Computed values

revTPSS gives La2YS3 (space group Immm) a density of states within about 0.4 eV of the Fermi energy of 0.507 states/eV per atom.